Simulation summary

B2GP-PLYP-D3(BJ)//ωB97X-D3(BJ) gives the gas-phase dissociation Sn(nBu)Cl3 → SnCl3 + nBu (remark: not checked against measurements) a bond dissociation energy at 0 K of 2.86 eV.
transition-state theory on ωB97M-V//r2SCAN+rVV10 with a CCSD(T) cluster correction gives the etch step (*Si)2(*SiH)SiF + HF(g) + NH3(g) → (*Si)(*SiH)SiF2 + *SiH + NH3(g) (HF breaking the Si-Si back bond, with NH3 as the proton's relay) on Si(100) 2×1 with both atoms of every dimer bearing one H (cell area 1.18 nm²) (remark: r2SCAN+rVV10 missed its lab check on barriers) a log10 of the kinetic constant in s⁻¹ for the adsorbed molecule passing over the barrier at 25 °C of -2.9, a log10 of the kinetic constant in s⁻¹ for the adsorbed molecule passing over the barrier at 250 °C of 3.7 and a log10 of the kinetic constant in s⁻¹ for the adsorbed molecule passing over the barrier at 600 °C of 7.2.